Relaxed structures from a DFT study of Si2Cl6 adsorbed on bare monoclinic HfO2(001)

They can include metastable forms and reference structures, such as a clean host or a free molecule. Learned potentials proposed many of the starting structures, and made any amorphous part.

A slab (6 Cl, 32 Hf, 64 O and 2 Si atoms), relaxed in r2SCAN+rVV10 with the first 24 atoms held:
104
Lattice="10.179 0 0 0 10.3684 0 0 0 31" pbc="T T F"
O 4.043 3.686 5
O 9.132 3.686 5
O 4.043 8.87 5
O 9.132 8.87 5
O 1.29 1.035 5.263
O 6.38 1.035 5.263
O 1.29 6.219 5.263
O 6.38 6.219 5.263
Hf 2.806 4.949 5.895
Hf 7.896 4.949 5.895
Hf 2.806 10.133 5.895
Hf 7.896 10.133 5.895
Hf 0.106 2.399 6.099
Hf 5.196 2.399 6.099
Hf 0.106 7.583 6.099
Hf 5.196 7.583 6.099
O 1.55 3.67 6.667
O 6.64 3.67 6.667
O 1.55 8.854 6.667
O 6.64 8.854 6.667
O 3.633 1.3 6.998
O 8.723 1.3 6.998
O 3.633 6.484 6.998
O 8.723 6.484 6.998
O 3.92 3.965 7.597
O 9.027 3.973 7.582
O 3.926 9.15 7.568
O 9.024 9.151 7.582
O 0.869 1.598 7.995
O 5.958 1.612 7.995
O 0.88 6.772 7.988
O 5.949 6.795 8.003
Hf 2.455 2.821 8.479
Hf 7.573 2.804 8.459
Hf 2.475 7.988 8.463
Hf 7.567 7.989 8.459
Hf 4.745 0.227 8.8
Hf 9.831 0.229 8.827
Hf 4.756 5.403 8.828
Hf 9.832 5.424 8.828
O 6.356 9.39 9.245
O 1.221 4.183 9.327
O 6.352 4.188 9.259
O 1.203 9.313 9.32
O 3.181 1.299 9.702
O 8.281 1.303 9.726
O 8.272 6.487 9.718
O 3.182 6.479 9.76
O 3.597 9.01 10.125
O 3.567 3.847 10.204
O 8.713 3.848 10.173
O 8.703 9.036 10.183
O 0.465 1.013 10.664
O 5.515 0.954 10.672
O 5.523 6.121 10.673
O 0.46 6.234 10.683
Hf 2.051 4.972 11.132
Hf 7.17 4.957 11.083
Hf 2.078 10.137 11.079
Hf 7.132 10.111 11.078
Hf 4.31 2.359 11.465
Hf 9.452 2.41 11.481
Hf 4.309 7.534 11.456
Hf 9.428 7.618 11.516
O 5.955 8.649 11.803
O 5.918 3.576 11.859
O 0.849 3.619 11.997
O 0.783 8.919 12.134
O 2.843 1.203 12.298
O 7.868 1.302 12.318
O 7.935 6.468 12.319
O 2.7 6.514 12.431
O 3.244 9.057 12.697
O 8.264 3.937 12.816
O 8.197 9.148 12.834
O 3.208 3.949 12.914
O 5.116 1.641 13.335
O 5.1 6.718 13.329
O 0.058 1.598 13.368
O 0.124 6.805 13.358
Hf 6.703 2.783 13.696
Hf 1.798 7.905 13.69
Hf 6.658 7.947 13.754
Hf 3.859 0.216 14.016
Hf 8.835 0.397 13.998
Hf 1.556 2.921 13.956
Hf 9 5.474 14.03
Hf 4.153 5.178 14.216
O 5.557 9.391 14.459
O 5.814 4.258 14.611
O 0.212 4.203 14.717
O 2.529 1.437 14.818
O 7.734 6.676 14.925
O 7.699 1.588 14.96
O 2.754 6.625 15.164
O 2.54 9.261 15.16
Cl 9.825 9.06 15.435
Cl 3.066 3.86 16.014
Si 3.095 6.972 16.747
Si 2.837 9.268 16.768
Cl 5.075 6.421 16.932
Cl 4.487 0.083 17.075
Cl 1.431 9.991 18.034
Cl 1.871 6.11 18.111

A slab (6 Cl, 32 Hf, 64 O and 2 Si atoms), relaxed in r2SCAN+rVV10 with the first 24 atoms held:
104
Lattice="10.179 0 0 0 10.3684 0 0 0 31" pbc="T T F"
O 4.043 3.686 5
O 9.132 3.686 5
O 4.043 8.87 5
O 9.132 8.87 5
O 1.29 1.035 5.263
O 6.38 1.035 5.263
O 1.29 6.219 5.263
O 6.38 6.219 5.263
Hf 2.806 4.949 5.895
Hf 7.896 4.949 5.895
Hf 2.806 10.133 5.895
Hf 7.896 10.133 5.895
Hf 0.106 2.399 6.099
Hf 5.196 2.399 6.099
Hf 0.106 7.583 6.099
Hf 5.196 7.583 6.099
O 1.55 3.67 6.667
O 6.64 3.67 6.667
O 1.55 8.854 6.667
O 6.64 8.854 6.667
O 3.633 1.3 6.998
O 8.723 1.3 6.998
O 3.633 6.484 6.998
O 8.723 6.484 6.998
O 3.924 3.963 7.599
O 9.011 3.958 7.585
O 9.011 9.142 7.608
O 3.918 9.157 7.591
O 0.903 6.755 7.926
O 0.885 1.574 7.997
O 5.964 1.597 7.989
O 5.973 6.773 7.962
Hf 2.456 2.826 8.484
Hf 7.548 2.815 8.474
Hf 2.469 7.977 8.46
Hf 7.543 7.992 8.487
Hf 4.729 0.249 8.826
Hf 9.842 0.22 8.834
Hf 4.761 5.42 8.816
Hf 9.831 5.44 8.772
O 6.305 4.147 9.336
O 1.2 4.168 9.304
O 6.31 9.369 9.307
O 1.174 9.26 9.373
O 3.184 1.333 9.749
O 8.293 1.311 9.729
O 3.234 6.509 9.701
O 8.285 6.464 9.679
O 8.656 3.849 10.201
O 3.546 3.871 10.215
O 8.685 9.046 10.229
O 3.594 9.065 10.163
O 0.551 6.312 10.503
O 5.632 6.262 10.584
O 0.451 0.976 10.68
O 5.542 1.042 10.666
Hf 2.003 4.976 11.107
Hf 7.166 4.996 11.109
Hf 2.037 10.075 11.144
Hf 7.138 10.163 11.113
Hf 4.407 7.628 11.431
Hf 4.269 2.372 11.497
Hf 9.371 2.355 11.464
Hf 9.601 7.645 11.477
O 0.729 3.635 11.941
O 5.739 3.786 12.012
O 5.995 8.805 11.981
O 0.879 8.845 12.214
O 7.783 1.334 12.348
O 2.95 6.432 12.288
O 8.061 6.543 12.272
O 2.771 1.18 12.373
O 3.326 9.009 12.824
O 3.084 3.823 12.864
O 8.212 3.996 12.894
O 0.403 6.487 13.046
O 8.377 9.124 12.996
O 5.36 6.683 13.179
O 10.174 1.532 13.303
O 5.098 1.567 13.355
Hf 6.985 7.714 13.666
Hf 1.468 2.815 13.809
Hf 6.623 2.858 13.786
Hf 4.242 5.195 13.855
Hf 1.992 7.599 13.888
Hf 3.698 0.296 14.083
Hf 9.283 5.407 14.07
Hf 8.778 0.437 14.18
O 0.361 4.064 14.789
O 5.54 4.108 14.816
O 2.539 1.595 14.925
O 3.035 6.271 14.888
O 7.78 6.419 14.87
O 7.668 1.773 15.018
Cl 5.972 9.458 15.157
O 2.675 9.15 15.27
Cl 0.3 7.241 15.747
O 9.79 10.232 15.735
Si 2.465 9.406 16.891
Si 0.323 10.308 17.18
Cl 3.921 0.423 17.394
Cl 0.461 1.893 17.756
Cl 2.898 7.753 17.982
Cl 9.415 9.301 18.573

A slab (32 Hf and 64 O atoms), relaxed in r2SCAN+rVV10 with the first 24 atoms held:
96
Lattice="10.179 0 0 0 10.3684 0 0 0 27" pbc="T T F"
O 4.043 3.686 5
O 9.132 3.686 5
O 4.043 8.87 5
O 9.132 8.87 5
O 1.29 1.035 5.263
O 6.38 1.035 5.263
O 1.29 6.219 5.263
O 6.38 6.219 5.263
Hf 2.806 4.949 5.895
Hf 7.896 4.949 5.895
Hf 2.806 10.133 5.895
Hf 7.896 10.133 5.895
Hf 0.106 2.399 6.099
Hf 5.196 2.399 6.099
Hf 0.106 7.583 6.099
Hf 5.196 7.583 6.099
O 1.55 3.67 6.667
O 6.64 3.67 6.667
O 1.55 8.854 6.667
O 6.64 8.854 6.667
O 3.633 1.3 6.998
O 8.723 1.3 6.998
O 3.633 6.484 6.998
O 8.723 6.484 6.998
O 3.917 3.975 7.605
O 9.021 3.965 7.584
O 9.012 9.149 7.6
O 3.928 9.151 7.564
O 0.88 1.585 7.979
O 5.964 1.596 7.991
O 0.885 6.765 7.959
O 5.955 6.786 8.002
Hf 2.454 2.818 8.48
Hf 7.559 2.805 8.456
Hf 2.471 7.986 8.45
Hf 7.564 7.984 8.487
Hf 4.747 0.22 8.811
Hf 9.828 0.239 8.823
Hf 4.742 5.424 8.832
Hf 9.834 5.427 8.807
O 1.216 4.16 9.324
O 6.303 4.157 9.299
O 1.198 9.318 9.311
O 6.317 9.346 9.31
O 3.191 1.305 9.734
O 8.268 1.309 9.712
O 3.193 6.487 9.712
O 8.283 6.464 9.696
O 3.604 9.029 10.103
O 3.58 3.832 10.217
O 8.66 3.849 10.176
O 8.681 9.041 10.226
O 0.467 1.062 10.628
O 0.538 6.283 10.59
O 5.51 0.969 10.681
O 5.546 6.177 10.712
Hf 7.108 4.893 11.086
Hf 2.077 4.997 11.115
Hf 2.069 10.145 11.065
Hf 7.129 10.135 11.126
Hf 4.284 2.345 11.495
Hf 9.399 2.393 11.46
Hf 9.597 7.638 11.496
Hf 4.324 7.653 11.482
O 5.889 3.514 11.939
O 0.664 3.821 12.008
O 5.956 8.778 12.03
O 0.8 8.94 12.042
O 7.917 1.25 12.32
O 2.933 6.439 12.33
O 7.967 6.446 12.273
O 2.68 1.324 12.361
O 3.185 9.16 12.647
O 3.114 3.919 12.863
O 8.197 3.906 12.904
O 8.274 9.084 12.944
O 0.087 1.634 13.272
O 0.203 6.777 13.285
O 5.149 1.411 13.402
O 5.207 6.843 13.427
Hf 7.02 7.592 13.576
Hf 6.644 2.705 13.83
Hf 1.488 2.954 13.817
Hf 9.109 0.243 14.04
Hf 9.246 5.343 13.976
Hf 3.991 5.393 14.019
Hf 1.823 8.125 14.043
Hf 3.519 0.423 14.093
O 5.489 4.102 14.635
O 0.323 9.367 14.704
O 7.769 1.404 14.943
O 0.359 4.174 14.851
O 2.648 6.425 14.933
O 7.946 6.505 14.918
O 2.557 1.839 15.01
O 3.1 9.225 15.145
